{"compound": "Pt6CdSn intermetallic", "space_group": "#123", "method": "r2SCAN meta-GGA", "N(EF) with SOC [per eV per atom]": 0.70}
{"compound": "SmOsSi3 (samarium osmium silicide)", "space_group": "#107", "method": "r2SCAN meta-GGA", "N(EF) with SOC [per eV per atom]": 0.37}
{"compound": "Cs2ScW3O12 (cesium scandium tungsten oxide)", "space_group": "#166", "method": "r2SCAN meta-GGA", "N(EF) with SOC [per eV per atom]": 0.43}
{"compound": "Hf2InAl intermetallic", "space_group": "#123", "method": "r2SCAN meta-GGA", "N(EF) with SOC [per eV per atom]": 0.61}